Computed values

cubic MgZrF6 (gap: HSE06, wavelength: 589, thickness: 500) was studied in r2SCAN with independent particles and HSE06's gap, where absorption reaches 1 per μm, where its photon energy at which the absorption coefficient reaches 1 μm⁻¹ equals 9.18 eV.
Ni2SiO4 [Fd-3m] (gap: HSE06, wavelength: 589, thickness: 500) was studied in r2SCAN+U with independent particles and HSE06's gap, where absorption reaches 1 per μm (remark: 0.39 eV above the gap), where its photon energy at which the absorption coefficient reaches 1 μm⁻¹ equals 5.32 eV.
GeSe2 [P4_2/nmc] (gap: HSE06, wavelength: 589, thickness: 500) was studied in r2SCAN with independent particles and HSE06's gap, where absorption reaches 1 per μm (remark: by direct transitions alone, 0.18 eV above the indirect gap), where its photon energy at which the absorption coefficient reaches 1 μm⁻¹ equals 1.33 eV.
CdBeS2 [Pna2_1] (gap: HSE06, wavelength: 589, thickness: 500) was studied in r2SCAN with independent particles and HSE06's gap, where absorption reaches 1 per μm, where its photon energy at which the absorption coefficient reaches 1 μm⁻¹ equals 3.66 eV.
Within r2SCAN+rVV10 with independent particles and HSE06's gap, where absorption reaches 1 per μm, ordered Mg0.25Cd0.75Se [P-43m] (gap: HSE06, wavelength: 589, thickness: 500) is found to have a photon energy at which the absorption coefficient reaches 1 μm⁻¹ of 2.06 eV.
AgZn2BO4 [I-42m] (gap: HSE06, wavelength: 589, thickness: 500) was studied in r2SCAN with independent particles and HSE06's gap, where absorption reaches 1 per μm (remark: by direct transitions alone, 1.01 eV above the indirect gap), where its photon energy at which the absorption coefficient reaches 1 μm⁻¹ equals 3.09 eV.
Cu2MgSiSe4 [Pmn21] (gap: HSE06, wavelength: 589, thickness: 500) was studied in r2SCAN+rVV10 with independent particles and HSE06's gap, where absorption reaches 1 per μm, where its photon energy at which the absorption coefficient reaches 1 μm⁻¹ equals 2.35 eV.
Within r2SCAN+rVV10 with independent particles and HSE06's gap, where absorption reaches 1 per μm, sulvanite Cu3NbTe4 [P-43m] (gap: HSE06, wavelength: 589, thickness: 500) (remark: by direct transitions alone, 0.57 eV above the indirect gap) is found to have a photon energy at which the absorption coefficient reaches 1 μm⁻¹ of 2.09 eV.
Within r2SCAN with independent particles and HSE06's gap, where absorption reaches 1 per μm, Rb4ZrTe4 [P4_2/nmc] (gap: HSE06, wavelength: 589, thickness: 500) is found to have a photon energy at which the absorption coefficient reaches 1 μm⁻¹ of 3.14 eV.
Within r2SCAN+rVV10 with independent particles and HSE06's gap, where absorption reaches 1 per μm, HgZn2Te3 [Cc] (gap: HSE06, wavelength: 589, thickness: 500) is found to have a photon energy at which the absorption coefficient reaches 1 μm⁻¹ of 1.49 eV.
Within r2SCAN+rVV10 with independent particles and HSE06's gap, where absorption reaches 1 per μm, BiAlTe [Pnma] (gap: HSE06, wavelength: 589, thickness: 500) is found to have a photon energy at which the absorption coefficient reaches 1 μm⁻¹ of 1.63 eV.
Within r2SCAN with independent particles and G0W0's gap, where absorption reaches 1 per μm, Li3LaP2 [P-3m1] (gap: G0W0, wavelength: 589, thickness: 500) (remark: by direct transitions alone, 0.51 eV above the indirect gap) is found to have a photon energy at which the absorption coefficient reaches 1 μm⁻¹ of 1.55 eV.